Simulation summary

hafnon (HfSiO4), (Si_Hf + Si_Hf) complex, charge -2, atom: O with 1 Si at 1.58 Å and 1 Hf at 2.06 Å, 2.2 Å from the defect by HSE06 ΔSCF on r2SCAN geometries (remark: such values missed their lab check) → O 1s core-level shift relative to the perfect crystal -1.97 eV
amorphous In2O3, O atom (neighbours In at 2.14 Å (which has 6 O), In at 2.16 Å (6 O), In at 2.16 Å (6 O), In at 2.20 Å (6 O)), melt-quench model no. 5, without defects by r2SCAN ΔSCF (remark: not checked against measurements; a learned potential made the glass) → O 1s core-level shift (CLS) from the mean O binding energy in the pristine film 0.42 eV
a-HfO2/a-InGa3Zn2O8 stack, O atom (bonded to 1 H at 1.00 Å, 1 Ga at 1.81 Å and 1 In at 2.16 Å; bonded to the added H; 3.6 Å into the amorphous InGa3Zn2O8 from the interface) at N on O's site with added H (charge 0; 4.9 Å into the amorphous InGa3Zn2O8 from the interface) in a stack by r2SCAN ΔSCF on HSE06 geometries (remark: atoms' shifts narrowly missed their lab check; one small model of the interface; includes a wider rearrangement of the stack) → O 1s CLS vs. mean BE inside defect-free a-InGa3Zn2O8 0.59 eV
HfO2/SiO2 bilayer on (001) silicon, O atom (bonded to 2 Si at 1.64 to 1.68 Å with an angle of 140°; 5.8 Å from the defect's centre; 0.1 Å into the Si from the Si/SiO2 interface at the channel's upper face) at interstitial H (charge -1; 1.4 Å into the amorphous SiO2 from the Si/SiO2 interface at the channel's upper face) in a stack by HSE06 ΔSCF (remark: atoms' shifts narrowly missed their lab check; one small model of the interface; includes this model's interface dipole) → O 1s core-electron binding energy (CEBE) minus its mean inside the amorphous SiO2 on the channel's top face without the defect -1.42 eV
amorphous In-Ga-Zn oxide (In:Ga:Zn = 3:2:1), O atom (of a hydroxyl; neighbours In at 2.14 Å (which has 5 O), In at 2.20 Å (6 O); H at 1.001 Å; 1.0 Å from the defect) at interstitial H (charge -1; as a hydroxyl; nearest metals Ga at 2.3 Å, In at 2.3 Å, In at 2.6 Å, In at 2.9 Å and Ga at 2.9 Å) by r2SCAN ΔSCF (remark: a learned potential made the glass; it may ionize in a larger cell; metals trap two of the electrons, and in HSE06 such forms are almost never as stable as charge +1; without the cell's charged background, about 0.2 eV higher per unit of positive charge) → O 1s core-level shift (CLS) from the mean O binding energy in the pristine film 0.42 eV
nitrided SiO2 on Si0.75Ge0.25(110) strained to Si, O atom (bonded to 2 Si at 1.61 to 1.68 Å with an angle of 148°; 3.4 Å from the defect's centre; 0.5 Å into the amorphous SiO2 from the interface) at a Si dangling bond (backed by two Si and one Ge) (charge -1; 0.6 Å into the Si0.75Ge0.25 from the interface) in a stack by r2SCAN ΔSCF on HSE06 geometries (remark: atoms' shifts narrowly missed their lab check; one small model of the interface) → ΔBE (O 1s, same atom, with defect minus without) -0.54 eV
a-HfO2/a-In3GaZn2O8 stack, O atom (bonded to 3 Hf at 2.00 to 2.22 Å; 2.8 Å from the defect's centre; 1.9 Å into the amorphous HfO2 from the interface) at an O vacancy (charge 0; 0.7 Å into the amorphous In3GaZn2O8 from the interface) in a stack by HSE06 ΔSCF (remark: atoms' shifts narrowly missed their lab check; one small model of the interface) → O 1s CLS vs. mean BE inside defect-free a-HfO2 0.28 eV
bare amorphous HfO2 substrate, O atom (in CH3O; bonded to C, and to Hf of the surface) of reacted MeOH (split into CH3O (on Hf) and H (on O)), 0.84 nm⁻² coverage by PBEsol ΔSCF on r2SCAN+rVV10 geometries (remark: not checked against measurements; one small patch, and a learned potential made the glass; other products may be lower) → shift in oxygen 1s binding energy from that of oxygen bonded to hydrogen and carbon in methanol vapour -3.00 eV
a-ZrO2/a-Al2O3 stack, O atom (bonded to 3 Zr at 2.12 to 2.21 Å; 1.9 Å from the defect's centre; 3.3 Å into the amorphous ZrO2 from the interface) at an O vacancy (charge 0; 4.2 Å into the amorphous ZrO2 from the interface) in a stack by r2SCAN ΔSCF on HSE06 geometries (remark: atoms' shifts narrowly missed their lab check; one small model of the interface; includes a wider rearrangement of the stack) → ΔBE (O 1s, same atom, with defect minus without) -0.45 eV
amorphous In-Ga-Zn oxide (In:Ga:Zn = 3:1:2), O atom (neighbours Ga at 1.83 Å (which has 4 O), Zn at 2.06 Å (4 O), In at 2.07 Å (5 O); 3.84 Å from the defect) at an O vacancy holding one H (charge -1; as H on metal; the missing O was bonded to 3 In; nearest metals In at 1.9 Å, In at 2.2 Å, In at 2.2 Å, Zn at 3.5 Å and Zn at 3.5 Å) by r2SCAN ΔSCF (remark: not checked against measurements; a learned potential made the glass; it may ionize in a larger cell; metals trap two of the electrons, and in HSE06 such forms are almost never as stable as charge +1; includes a lasting rearrangement of the glass; without the cell's charged background, about 0.2 eV higher per unit of positive charge) → O 1s core-level shift (CLS) from the mean O binding energy in the pristine film 0.00 eV
amorphous oxide with a metal composition of In:Ga:Zn = 1:3:2, O atom (neighbours Ga at 1.80 Å (which has 4 O), Ga at 1.86 Å (4 O), Zn at 2.05 Å (5 O); 3.01 Å from the defect) at an O vacancy (charge 0; the missing O was bonded to 1 In and 2 Ga; nearest metals Ga at 1.8 Å, In at 1.8 Å, Ga at 2.8 Å, Ga at 3.3 Å and Zn at 3.3 Å) by HSE06 ΔSCF on r2SCAN geometries (remark: not checked against measurements; a learned potential made the glass) → O 1s core-level shift (CLS) from the mean O binding energy in the pristine film -0.86 eV
hexagonal La2O3 (P-3m1), (Hf_La + V_La) complex, charge 0, on the O site with 4 La at 2.37 to 2.45 Å, atom: O with 3 La at 2.28 to 2.32 Å, 2.5 Å from the defect by PBEsol ΔSCF on r2SCAN geometries (remark: such values missed their lab check) → O 1s XPS chemical shift vs. the equivalent site in the defect-free crystal -0.44 eV, O 1s core-level shift with respect to the site-averaged pristine bulk value -0.31 eV
bare Ta(110), O atom (in C3H7O; bonded to C, and to 3 Ta of the surface) of reacted iPrOH (split into C3H7O (on Ta) and H (on Ta)), coverage 0.81 per nm² by PBEsol ΔSCF on r2SCAN+rVV10 geometries (remark: not checked against measurements; other products may be lower) → core-level O 1s binding-energy shift (relative to O bonded to H and C in gaseous iPrOH, after adding the adsorbate-free surface's work function) -1.34 eV
amorphous In-Zn oxide (In:Zn = 1:2), O atom (of those within 4 Å) whose 1s level changes most at an O vacancy (charge 0) by LAK ΔSCF on r2SCAN geometries (remark: not checked against measurements; a learned potential made the glass; some sites may ionize in a larger cell; some sites aren't minima in HSE06; some sites include a lasting rearrangement of the glass) → mean shift in O 1s core-electron binding energy (ΔCEBE) across 26 sites, measured from the oxygen average in the defect-free film -0.07 eV, O 1s core-level shift (CLS) from the mean O 1s BE of the defect-free film, minimum across 26 sites -0.68 eV, O 1s binding energy minus its mean over O atoms in the defect-free film, highest of 26 sites 0.60 eV, O 1s binding energy shift scatter (1σ, 26 sites) 0.29 eV, O 1s XPS binding energy shift from the oxygen average of the defect-free film, mean of the 8 sites coordinated to 2 In and 2 Zn 0.00 eV, O 1s XPS binding energy shift from the oxygen average of the defect-free film, mean of the 3 sites coordinated to 1 In and 2 Zn -0.22 eV
a-Ga-Zn-O (cation ratio Ga:Zn = 2:1), O atom (neighbours Ga at 1.90 Å (which has 4 O), Ga at 1.91 Å (4 O), Zn at 1.97 Å (4 O), Zn at 2.14 Å (5 O)), melt-quench model no. 6, without defects by LAK ΔSCF on r2SCAN geometries (remark: not checked against measurements; a learned potential made the glass) → O 1s core-level shift (CLS) from the mean O binding energy in the pristine film 0.73 eV
quartz-type GeO2, (Hf_Ge + H_i) complex, charge +1, atom: O with 1 H at 1.02 Å, 1 Ge at 1.83 Å and 1 Hf at 2.08 Å, 1.0 Å from the defect by HSE06 ΔSCF on r2SCAN geometries (remark: such values missed their lab check) → O 1s core-level shift relative to the perfect crystal 2.41 eV
nitrided GeO2/Ge(001), O atom (bonded to 1 P at 1.64 Å and 1 Ge at 1.75 Å with an angle of 120°; bonded to the added P; 5.2 Å into the amorphous GeO2 from the interface) at a Ge dangling bond (backed by three O) with P in place of the Ge (charge 0; 5.1 Å into the amorphous GeO2 from the interface) in a stack by r2SCAN ΔSCF on HSE06 geometries (remark: atoms' shifts narrowly missed their lab check; one small model of the interface) → ΔBE (O 1s, same atom, with defect minus without) 0.29 eV
amorphous oxide with a metal composition of In:Ga:Zn = 1:4:1, O atom (of a hydroxyl; neighbours Ga at 1.84 Å (which has 5 O), Zn at 1.93 Å (4 O); H at 0.993 Å; 0.99 Å from the defect) at interstitial H (charge +1; as a hydroxyl; nearest metals Zn at 2.5 Å, Ga at 2.5 Å, Ga at 2.6 Å, Zn at 2.6 Å and Ga at 2.7 Å) by r2SCAN ΔSCF (remark: a learned potential made the glass; without the cell's charged background, about 0.2 eV higher per unit of positive charge) → O 1s core-level shift (CLS) from the mean O binding energy in the pristine film 0.80 eV
amorphous HfO2 on monolayer WS2, O atom (bonded to 3 Hf at 2.07 to 2.23 Å; 0.0 Å from the defect's centre; 1.6 Å into the amorphous HfO2 from the interface) at an O dangling bond (backed by three Hf) (charge -1; 1.6 Å into the amorphous HfO2 from the interface) in a stack by r2SCAN ΔSCF on HSE06+D3(BJ) geometries (remark: atoms' shifts narrowly missed their lab check; one small model of the interface) → ΔBE (O 1s, same atom, with defect minus without) -2.44 eV
a-Ga-Zn-O (cation ratio Ga:Zn = 1:2), O atom (neighbours Ga at 1.91 Å (which has 4 O), Zn at 1.97 Å (4 O), Zn at 2.09 Å (4 O), Zn at 2.21 Å (4 O)), melt-quench model no. 5, without defects by HSE06 ΔSCF on r2SCAN geometries (remark: not checked against measurements; a learned potential made the glass) → O 1s core-level shift (CLS) from the mean O binding energy in the pristine film -0.12 eV
amorphous HfO2/monolayer WSe2 stack, O atom (bonded to 4 Hf at 2.07 to 2.44 Å; 5.1 Å from the defect's centre; 3.0 Å into the amorphous HfO2 from the interface) at an O vacancy (charge 0; 6.4 Å into the amorphous HfO2 from the interface) in a stack by r2SCAN ΔSCF on HSE06+D3(BJ) geometries (remark: atoms' shifts narrowly missed their lab check; one small model of the interface) → O 1s CLS vs. mean BE inside defect-free a-HfO2 -0.19 eV
amorphous Ga2O3, O atom (neighbours Ga at 1.90 Å (which has 5 O), Ga at 1.90 Å (5 O), Ga at 1.95 Å (6 O)), melt-quench model no. 8, without defects by HSE06 ΔSCF on r2SCAN geometries (remark: not checked against measurements; a learned potential made the glass) → O 1s core-level shift (CLS) from the mean O binding energy in the pristine film -0.56 eV
amorphous oxide with a metal composition of In:Ga:Zn = 10:1:1, O atom (of those within 4 Å) whose 1s level changes most at an O vacancy holding one H (charge +1) by r2SCAN ΔSCF (remark: not checked against measurements; a learned potential made the glass; without the cell's charged background, about 0.2 eV higher per unit of positive charge; some sites aren't minima in HSE06) → mean shift in O 1s core-electron binding energy (ΔCEBE) across 21 sites, measured from the oxygen average in the defect-free film 0.25 eV, O 1s core-level shift (CLS) from the mean O 1s BE of the defect-free film, minimum across 21 sites -0.46 eV, O 1s binding energy minus its mean over O atoms in the defect-free film, highest of 21 sites 0.87 eV, ΔEB(O 1s) relative to the O average in the defect-free film (mean of the 7 sites coordinated to 3 In) -0.01 eV, ΔEB(O 1s) relative to the O average in the defect-free film (mean of the 4 sites coordinated to 4 In) 0.20 eV
a-In-Zn-O (cation ratio In:Zn = 2:1), O atom (neighbours In at 2.07 Å (which has 4 O), In at 2.15 Å (6 O), In at 2.24 Å (6 O), In at 2.30 Å (6 O)), melt-quench model no. 3, without defects by LAK ΔSCF on r2SCAN geometries (remark: not checked against measurements; a learned potential made the glass) → O 1s core-level shift (CLS) from the mean O binding energy in the pristine film 0.29 eV
amorphous oxide with a metal composition of In:Ga:Zn = 1:1:2, O atom (neighbours Zn at 1.90 Å (which has 4 O), Zn at 2.02 Å (4 O), In at 2.11 Å (6 O), In at 2.20 Å (6 O)), melt-quench model no. 7, without defects by r2SCAN ΔSCF (remark: not checked against measurements; a learned potential made the glass) → O 1s core-level shift (CLS) from the mean O binding energy in the pristine film -0.13 eV
hydroxylated anatase TiO2(001), with 4.7 terminal OH per nm², O atom (in CH3O; bonded to C, and to Ti of the surface; accepting an H bond from O) of the adsorbed product of the step OH* + MeOH → OMe* + H2O, coverage 0.78 per nm² by HSE06 ΔSCF on r2SCAN+rVV10 geometries (remark: not checked against measurements; the real surface's full reconstruction is left out; the product may have lower forms) → shift in oxygen 1s binding energy from that of oxygen bonded to hydrogen and carbon in methanol vapour -2.10 eV
bare Pt(111), O atom (bonded to C, and to Pt of the surface) of intact adsorbed HCOOH, coverage 0.94 per nm² by r2SCAN ΔSCF on r2SCAN+rVV10 geometries (remark: not checked against measurements) → ΔBE(O 1s) vs. O bonded to C in HCOOH(g) (adsorbate-free surface work function Φ added) -1.15 eV, O 1s BE shift, initial-state part (adsorbate-free surface WF added, reference: O bonded to C in gas-phase HCOOH) 2.28 eV, electronic relaxation part of the work-function-corrected oxygen 1s XPS shift vs. O attached to C in HCOOH vapour (Φ of the adsorbate-free surface added) -3.43 eV
a-HfO2/a-Al2O3 stack, O atom (bonded to 1 Al at 1.70 Å and 1 Hf at 1.90 Å with an angle of 148°; 5.2 Å from the defect's centre; 0.6 Å into the amorphous Al2O3 from the interface) at interstitial H (charge -1; 0.1 Å into the amorphous HfO2 from the interface) in a stack by r2SCAN ΔSCF on HSE06 geometries (remark: atoms' shifts narrowly missed their lab check; one small model of the interface; includes a wider rearrangement of the stack) → O 1s CLS vs. mean BE inside defect-free a-Al2O3 -0.76 eV
amorphous In-Ga-Zn oxide (In:Ga:Zn = 2:1:3), O atom (neighbours Zn at 1.92 Å (which has 4 O), Ga at 2.07 Å (5 O), Zn at 2.24 Å (5 O), In at 2.30 Å (5 O), In at 2.34 Å (5 O); 2.88 Å from the defect) at an O vacancy (charge +2; the missing O was bonded to 3 In and 1 Zn; nearest metals In at 2.3 Å, In at 2.3 Å, In at 2.4 Å, Zn at 2.8 Å and Zn at 3.3 Å) by HSE06 ΔSCF on r2SCAN geometries (remark: not checked against measurements; a learned potential made the glass; without the cell's charged background, about 0.2 eV higher per unit of positive charge) → O 1s core-level shift (CLS) from the mean O binding energy in the pristine film 0.23 eV
B4 ZnO, (Al_Zn + Cu_Zn) complex, charge 0, atom: O with 1 Al at 1.80 Å and 3 Zn at 2.02 to 2.03 Å, 1.8 Å from the defect by PBEsol ΔSCF on r2SCAN geometries (remark: such values missed their lab check) → O 1s core-level shift relative to the perfect crystal 0.57 eV
amorphous HfO2 on amorphous InGaZn4O7, O atom (bonded to 1 H at 1.02 Å, 1 Ga at 1.84 Å and 1 Hf at 2.15 Å; bonded to the added H; at the interface) at an O vacancy with added 2 H (charge +4; 1.8 Å into the amorphous HfO2 from the interface) in a stack by HSE06 ΔSCF (remark: atoms' shifts narrowly missed their lab check; one small model of the interface; includes a wider rearrangement of the stack; the passivant doesn't stay bonded at the defect) → core-level O 1s binding-energy shift (relative to the mean line inside the atom's own layer without the defect) 2.53 eV
amorphous InGaZnO4, O atom (neighbours Zn at 1.95 Å (which has 4 O), Zn at 1.98 Å (3 O), In at 2.08 Å (5 O), Zn at 2.23 Å (5 O); 2.74 Å from the defect) at an O vacancy with one H 4.2 Å away (charge -1; as H on metal; the missing O was bonded to 2 In, 1 Ga and 1 Zn; the metals nearest to the vacant site are In at 1.6 Å, In at 2.0 Å, Zn at 2.2 Å, Ga at 3.3 Å and Ga at 3.4 Å) by HSE06 ΔSCF on r2SCAN geometries (remark: not checked against measurements; a learned potential made the glass; metals trap two of the electrons, and in HSE06 such forms are almost never as stable as charge +1; without the cell's charged background, about 0.2 eV higher per unit of positive charge) → O 1s core-level shift (CLS) from the mean O binding energy in the pristine film -0.37 eV